DFT results

| compound | space group | functional | remark | result |
|---|---|---|---|---|
| Fm-3m Co2FeAl(100) on P4/nmm LaSF(001) | - | r2SCAN+rVV10 | - | shortest distance across 2.32 Å; interface dipole -0.376 eV |
| Ca₃MgHf₃ZrO₁₂ | #1 | G₀W₀@r2SCAN (with r2SCAN's spin-orbit coupling added) | - | theoretical least direct gap by G0W0 with spin-orbit coupling 6.63 eV; theoretical excess of the least direct gap over the band gap by G0W0 with spin-orbit coupling 0.00 eV |
| Hg₀.₂₅Zn₀.₇₅S₀.₅Te₀.₅/Zn₀.₉₃₇₅Mg₀.₀₆₂₅S₀.₃₁₂₅Se₀.₆₈₇₅ heterojunction (substrate: GaAs(001)) | - | HSE06 + SOC | - | electron barrier from the first layer into the second 0.286 eV; hole barrier from the first layer into the second 0.909 eV; theoretical first layer's gap 1.33 eV; theoretical second layer's gap 2.52 eV |
| rhombohedral B₆P(101̄1) with a rhombohedral Ni₃Se₂(011̄2) overlayer | - | r2SCAN+rVV10 | - | shortest distance across 2.02 Å; interface dipole -0.627 eV |
| trigonal CaZn₂P₂(101̄1) with a cubic NaCl(100) overlayer | - | r2SCAN+rVV10 | - | work of separation 0.484 J/m²; shortest distance across 2.83 Å; interface dipole -0.609 eV |
| P6/mmm LaGa2(10-11) on Fm-3m NaF(100) | - | r2SCAN+rVV10 | - | shortest distance across 2.56 Å; interface dipole 1.91 eV |
| GaAs₁₋ₓSbₓ (x = 0.4375)/AlAs heterojunction (substrate: GaAs(001)) | - | HSE06 + SOC | - | electron barrier from the first layer into the second -0.0899 eV; hole barrier from the first layer into the second 1.27 eV; theoretical first layer's gap 0.794 eV; theoretical second layer's gap 1.97 eV |
| cubic ZnS(110) with a trigonal SiTe₂(0001) overlayer, lattice match 4 | - | r2SCAN+rVV10 | - | shortest distance across 3.58 Å; interface dipole -0.110 eV |
| cubic TiW(100) [bcc (100)]/SiO₂(001) (P4₁2₁2) | - | r2SCAN+rVV10 with HSE06 band edges | this method failed a lab check: a barrier's change between two metals on one substrate | electron barrier 2.99 eV; hole barrier 4.57 eV |
| bilayer with BiTeCl on top of SiH | - | r2SCAN+rVV10 | unreliable, as it has next to no gap | binding energy 6.75 meV/Å²; spacing 2.61 Å; interface dipole 0.0497 eV |
| GdFeO3-type SrRuO₃(100)/cubic BP(110) | - | r2SCAN+rVV10 with HSE06 band edges | this method failed a lab check: a barrier's change between two metals on one substrate | electron barrier 1.39 eV; hole barrier 0.564 eV |
| NaTaO₃/AgTaO₃ heterojunction (substrate: SrHf₀.₂₅Ti₀.₇₅O₃(001)) | - | a dielectric-dependent hybrid + SOC | this method failed a lab check: barrier for electrons | electron barrier from the first layer into the second -0.148 eV |
| ZrN(100)/WSi₂N₄ monolayer | - | r2SCAN+rVV10 | - | unrelaxed work of separation 0.587 J/m²; spacing 3.01 Å; work function of the contact 2.22 eV; change of vacuum level on adding the sheet 0.621 eV |
| GaSb(110)–La interface | - | r2SCAN | - | interface energy -3.61 J/m² |
| orthorhombic AlGaN₂(010) [wurtzite (10-10)] on 4H SiC(101̄0) | - | r2SCAN+rVV10 with HSE06 band edges | - | valence offset (film less substrate) -1.13 eV; conduction offset (film less substrate) 0.116 eV |
| In₀.₁₂₅Ga₀.₈₇₅As₀.₁₂₅Sb₀.₈₇₅/AlSb heterojunction (substrate: GaSb(001)) | - | HSE06 + SOC | - | electron barrier from the first layer into the second 0.637 eV; hole barrier from the first layer into the second 0.416 eV; theoretical first layer's gap 0.404 eV; theoretical second layer's gap 1.46 eV |
| R-3m GaGeTe(0001) on P-3m1 Ge2As2Te5(0001) | - | r2SCAN+rVV10 | - | work of separation 0.291 J/m²; shortest distance across 4.05 Å; interface dipole -0.0488 eV |
| P6/mmm NbAu2(10-11) on Pmc21 AlGaN2(010) [wurtzite (10-10)] | - | r2SCAN+rVV10 | - | shortest distance across 2.12 Å; interface dipole 0.255 eV |
| CdS(0001̄)–CoSi₂ interface | - | r2SCAN | - | interface energy 1.60 J/m² |
| orthorhombic Bi₂MoO₆(100) with a rhombohedral AgScO₂(0001) overlayer | - | r2SCAN+rVV10 | - | work of separation 1.03 J/m²; shortest distance across 2.09 Å; interface dipole -0.731 eV |
| cubic InP(100) on defect chalcopyrite ZnIn₂Se₄(100) | - | r2SCAN+rVV10 with HSE06 band edges | - | valence offset (film less substrate) 0.199 eV; conduction offset (film less substrate) -0.236 eV |
| Ge/Si0.96875Ge0.03125 on Si(001) | - | HSE06 + SOC | - | electron barrier from the first layer into the second -0.385 eV; hole barrier from the first layer into the second 1.03 eV; theoretical first layer's gap 0.455 eV; theoretical second layer's gap 1.10 eV |
| F-43m InSb(110) on Fm-3m PbTe(110), fit 2 | - | r2SCAN+rVV10 with HSE06 band edges | - | valence offset (film less substrate) 0.396 eV; conduction offset (film less substrate) 0.0996 eV |
| I41/a SrWO4(001) on Fm-3m CaO(100) | - | r2SCAN+rVV10 | - | work of separation 0.586 J/m²; shortest distance across 2.35 Å; interface dipole 0.972 eV |